Calculations on a Pt interstitial in 3R-MoS2 with r2SCAN+rVV10 yield a net atomic charge of Pt from Bader analysis, defect charge state +1 of 0.16 e and a net atomic charge of Pt from Bader analysis, defect charge state 0 of 0.08 e.